| Crystal | Case | Functional | Remark | Result |
|---|---|---|---|---|
| reaction [TaO(OH)₃(H₂O)₂] + C₇H₆O₃ ⇌ [Ta(C₇H₄O₃)(OH)₃(H₂O)] + 2 H₂O in aqueous solution | ligand, in any protonation state: salicylate | PBE0-D3(BJ)/SMD//B3LYP-D4 with no outer waters | not checked against measurements, and ωB97M-V/SMD's mean absolute error on binding constants is 9.3 log units | log K value for the reaction at 25 °C 8.3 |
| reaction of [Ge(OH)₅]⁻ with C₆H₅NO₂ in water to give [Ge(C₆H₄NO₂)(OH)₄]⁻ and H₂O | ligand, in any protonation state: picolinate | ωB97M-V/C-PCM//B3LYP-D4 with no outer waters | not checked against measurements, and ωB97M-V/SMD's mean absolute error on binding constants is 9.3 log units | log K value for the reaction at 25 °C 7.3 |
| reaction of [Mo(OH)₄(H₂O)₂] with H₃PO₄ in water to give [MoO(HPO₄)(H₂O)₄] and H₂O | ligand, in any protonation state: phosphate | r2SCAN-D4/SMD//B3LYP-D4 with no outer waters | not checked against measurements, and ωB97M-V/SMD's mean absolute error on binding constants is 9.3 log units | log K value for the reaction at 25 °C 3.1 |
| [TiO(H₂O)₅]^2+ + C₆H₆O <=> [Ti(C₆H₅O)(OH)(H₂O)₄]^2+ + H₂O (aqueous) | ligand, in any protonation state: phenolate | ωB97M-V/SMD//B3LYP-D4 with 12 explicit outer waters | not checked against measurements, and ωB97M-V/SMD's mean absolute error on binding constants is 2.5 log units | log K value for the reaction at 25 °C 3.4; ΔG°_rxn(25 °C) -19.2 kJ/mol |
| equilibrium [TaO(OH)₄(H₂O)]⁻ + C₃H₆O₃ ⇌ [Ta(C₃H₄O₃)(OH)₄]⁻ + 2 H₂O in aqueous solution | ligand, in any protonation state: L-lactate | ωB97M-V/SMD//B3LYP-D4 with 12 explicit outer waters | not checked against measurements, and ωB97M-V/SMD's mean absolute error on binding constants is 2.5 log units | log K value for the reaction at 25 °C 9.9; ΔG°_rxn(25 °C) -56.6 kJ/mol |
| reaction of [Te(C₃H₂O₄)(OH)₅]⁻ with C₃H₄O₄ in water to give [TeO(C₃H₃O₄)₂(OH)₃]⁻ and H₂O | ligand, in any protonation state: malonate | PBE0-D3(BJ)/SMD//B3LYP-D4 with 12 explicit outer waters | not checked against measurements, and ωB97M-V/SMD's mean absolute error on binding constants is 2.5 log units | log K value for the reaction at 25 °C -4.2 |
| reaction of [RuO(OH)₄] with H₃PO₄ in water to give [RuO₂(H₂PO₄)(OH)(H₂O)] and H₂O | ligand, in any protonation state: phosphate | PBE0-D3(BJ)/SMD//B3LYP-D4 with 12 explicit outer waters | not checked against measurements, and ωB97M-V/SMD's mean absolute error on binding constants is 2.5 log units; a structure keeps a stray imaginary mode; a closed shell was kept, though an open one is lower | log K value for the reaction at 25 °C -0.6 |
| solution-phase equilibrium C₁₀H₁₆N₂O₈ + [TiO(H₂O)₅]²⁺ ⇌ [Ti(C₁₀H₁₄N₂O₈)(H₂O)₂]²⁺ + 4 H₂O (solvent: water) | ligand, in any protonation state: ethylenediaminetetraacetate | r2SCAN-D4/SMD//B3LYP-D4 with no outer waters | not checked against measurements, and ωB97M-V/SMD's mean absolute error on binding constants is 9.3 log units | log K value for the reaction at 25 °C 10.0 |